Calculated properties

formula & space group & case & method & result \\
\hline
CoPdSi2(001) surface & P21, monoclinic & 4.7 Å thick film & PBE & work function 4.71 eV \\
ordered Sc0.6Al0.4N & C2/m, monoclinic & neutral missing Sc atom (v_Sc) (site 2 of 2), 30-atom host supercell & r2SCAN & mean radial shift ⟨Δr⟩ of the defect's first neighbours (negative if inward) 0.090 Å; max. displacement of host atoms 0.188 Å \\